Compound; Space group; System; Functional; Result; measured
trigonal AlFe₂; P3̄m1; -; r2SCAN meta-GGA; "unit-cell edge length a 4.085 Å; unit-cell parameter c 2.557 Å; ρ_calc 6.232 g/cm^3; mean NN distance 2.476 Å; average distance from Fe to its 14 nearest neighbors 2.697 Å"; -
L12 Pt3Sn; Pm-3m; +1% biaxial strain in the (111) plane; r2SCAN meta-GGA; "unit-cell edge length a 4.039 Å; ρ_calc 17.75 g/cm^3; mean NN distance 2.837 Å; minimum distance from Pt to its nearest neighbors 2.837 Å; maximum distance from Pt to its first-shell neighbors 2.875 Å; out-of-plane strain normal to (111) -1.016 %"; unstrained Pt3Sn (cP4, Pm-3m): a = 3.99 Å